* hydroxylated monoclinic HfO2(-111), with 2.3 terminal OH and 2.3 bridging OH per nm², reaction O-H* + V(NMe2)4 → O-V(NMe2)3* + HNMe2 (first ligand exchange), 1.31 nm² cell: rev-vdW-DF2//r2SCAN+rVV10 (remark: r2SCAN+rVV10 missed its lab check on barriers; a lower path may exist; the path ends above the lowest product, and the step's own rise may be far lower) overall barrier height, largest energy difference between any state and a later, higher one, counting desorption 0.48 eV
* N migration at Mo(100) (toward the bulk), the most weakly bound atom of an adsorbed layer of 5.0 N atoms/nm² (4 per cell), with the others left on the surface, from its most stable site on the surface to that up to 2.15 Å deep: RPBE on rescaled rev-vdW-DF2 geometries (remark: not checked against measurements) overall ΔE‡ (no ZPE correction) 2.37 eV
* amorphous InGaZnO4 with 6.9 OH per nm², reaction O-H* + Hf(NMe2)4 → O-Hf(NMe2)3* + HNMe2 (first ligand exchange), 1.16 nm² cell: RPBE//r2SCAN+rVV10 (remark: r2SCAN+rVV10 missed its lab check on barriers; a barrierless path may exist; a higher saddle may lie on the way; a lower path may exist; one patch of a glass that a learned potential made; the path ends above the lowest product, and the step's own rise may be far lower) overall barrier height, largest energy difference between any state and a later, higher one, counting desorption 1.48 eV
* clean InP(110) slab, etch step (*F)(*P)(*PF)2InF2 → the surface without it + InF3(g) (InF3 leaving; once the site has reacted with 3 F2), 1.47 nm² cell: RPBE//r2SCAN+rVV10 (remark: not checked against measurements; a lower path may exist; it's only for a move to another site; other bonds change too; the saddle may be that of another motion) maximum energy climb along the path through desorption, from any state to a later one 1.15 eV
* α-quartz SiO2(10-10) with 7.6 vicinal silanols per nm², etch step (*O)SiF3 + HF(g) + NH3(g) → *OH + NH3(g) + SiF4(g) (HF breaking the last Si-O back bond, with NH3 as the proton's relay; once the site has reacted with 2 HF), 1.31 nm² cell: rev-vdW-DF2//r2SCAN+rVV10 (remark: r2SCAN+rVV10 missed its lab check on barriers; a better way to the gas may need less; a higher saddle may lie on the way; a proton is already shared or passed in the adsorbed state) overall activation barrier including desorption (largest uphill energy difference from any state to a later one) 1.56 eV
* F migration at Ru(10-10) (toward the bulk), 1.4 F atoms/nm², from its most stable site up to 2.15 Å deep to that 2.15 to 4.3 Å deep: RPBE on rescaled rev-vdW-DF2 geometries (remark: not checked against measurements; a host atom moved far off its site) overall ΔE‡ (no ZPE correction) 2.31 eV
* outward hopping of H atoms at the Al-terminated (001) facet of θ-CuAl2, 1.4 H atoms/nm², from its most stable site up to 2.15 Å deep to that on the surface: r2SCAN+rVV10 on rescaled rev-vdW-DF2 geometries (remark: not checked against measurements) overall ΔE‡ (no ZPE correction) 0.43 eV
* five-coordinate site of GaF3(01-12), ligand transfer F* + BBr3 → Br* + BFBr2, which hands Br to a top Ga atom (originally bonded to 5 F), 2.01 nm² cell: HSE06-D3(BJ)//r2SCAN+rVV10 (remark: r2SCAN+rVV10 missed its lab check on barriers; a lower path may exist; a more strongly bound state lies off this path; the saddle may be that of another motion) maximum energy climb along the path through desorption, from any state to a later one 0.33 eV
* CuCl(110), ligand transfer Cl* + Zn(C2H5)2 → C2H5* + ZnCl(C2H5), which hands C2H5 to a top Cu atom (originally bonded to 3 Cl), 1.60 nm² cell: r2SCAN+rVV10 (remark: this method missed its lab check on barriers; other bonds change too; the product has a lower form; the saddle may be that of another motion; the whole slab distorted, so it may not be the real surface) maximum energy climb along the path through desorption, from any state to a later one 1.60 eV
* outward diffusion of F at the Pd(111) surface, the most weakly bound atom of an adsorbed layer of 5.0 F atoms/nm² (3 per cell), with the others left on the surface, from its most stable site 2.15 to 4.3 Å deep to that on the surface: RPBE on rescaled rev-vdW-DF2 geometries (remark: not checked against measurements; a host atom moved far off its site; the saddle leads to a state with a displaced host atom) overall ΔE‡ (no ZPE correction) 0.53 eV
* hydroxylated bixbyite In2O3(111), OH_br density = 3.4 nm⁻² (br = bridging), reaction O-InMe2* + OH → O-InMe(OH)* + Me (ligand's substitution by a radical; following O-H* + InMe3 → O-InMe2* + CH4; the grafted In is bonded to one O and one OH of the surface), 1.78 nm² cell: rev-vdW-DF2//r2SCAN+rVV10 (remark: not checked against measurements; a barrierless path may exist; a lower path may exist; other bonds change too) overall barrier height, largest energy difference between any state and a later, higher one, counting desorption 0.19 eV
* mono-H-terminated Si(111), one H per top-layer Si, etch step (*Si)SiF3 + F(g) → *Si• + SiF4(g) (F• breaking the last Si-Si back bond), 1.15 nm² cell: HSE06-D3(BJ)//r2SCAN+rVV10 with a CCSD(T) cluster correction (remark: this method missed its lab check on barriers; its electronic state is in doubt; no saddle was found; semilocal DFT tends to lower or remove radicals' barriers) maximum energy climb along the path through desorption, from any state to a later one 0.20 eV